| crystal | space group | theory | remark | result |
|---|---|---|---|---|
| CaS2H2 | Pnnm | the RPA on formation and cohesion (on r2SCAN's orbitals) | - | formation energy by the RPA -1.07 eV per atom; cohesive energy by the RPA 3.41 eV per atom |
| MgSr2P2 | Cmc21 | the RPA on formation and cohesion (on r2SCAN's orbitals) | - | formation energy by the RPA -1.22 eV per atom; cohesive energy by the RPA 3.45 eV per atom |
| Pt2LaCa2 | R-3 | the RPA on formation and cohesion (on r2SCAN's orbitals) | - | formation energy by the RPA -0.84 eV per atom |
| HfTi3N | Pmn21 | the RPA on formation and cohesion (on r2SCAN's orbitals) | from hcp Ti | formation energy by the RPA -0.759 eV per atom |
| Ni4MnHf | F-43m | the RPA on formation and cohesion (on r2SCAN's orbitals) | from α-Mn | formation energy by the RPA -0.364 eV per atom |
| Rb2Te2 | P-62m | the RPA on formation and cohesion (on r2SCAN's orbitals) | - | formation energy by the RPA -1.03 eV per atom |
| Fe9Co7 | Pm-3m | the RPA on formation and cohesion (on r2SCAN's orbitals) | from ferromagnetic hcp Co | formation energy by the RPA -0.10 eV per atom |
| Ti3Os | Immm | the RPA on formation and cohesion (on r2SCAN's orbitals) | from hcp Ti | formation energy by the RPA -0.358 eV per atom |